First-principles data

At the r2SCAN, harmonic level, Th3Ni3Sb4 (space group I-43d) (element: Sb) shows a square root of the one-axis MSD of antimony atoms at 298 K calculated with the r²SCAN functional of 0.07 Å.